compound	symmetry	functional	result
Pt6IrCo	I4/mmm	DFT (r2SCAN)	zz component of the Co electric-field-gradient tensor in its principal axis system -3.63 ×10²¹ V/m²; EFG asymmetry parameter η at the Co site 0.00; Co NQCC (absolute value) 36.9 MHz; highest nuclear quadrupole resonance frequency of cobalt 7.90 MHz
Al5Ir6Hf	Immm	DFT (r2SCAN)	rigidity modulus 115 GPa; Young modulus 297 GPa; negative ratio of transverse to axial strain 0.30; mass density 14.3 g cm⁻³; incompressibility K 242 GPa; universal anisotropy index A^U 0.48
Zr3Li14K2O14	Immm	DFT (r2SCAN)	zz component of the K electric-field-gradient tensor in its principal axis system -2.01 ×10²¹ V/m²; EFG asymmetry parameter η at the K site 0.18; K NQCC (absolute value) 2.93 MHz; highest nuclear quadrupole resonance frequency of potassium 1.47 MHz
PtHgCs2Cl6	I4/mmm	r²SCAN+rVV10 shifted to the HSE06 gap	static refractive index n(0) 2.08; ion-clamped dielectric constant 4.31; n at 589 nm 2.31; Δn(λ → ∞) 0.353; birefringence at 589 nm 0.737; direct optical absorption onset E_onset at 1 μm⁻¹ 2.48 eV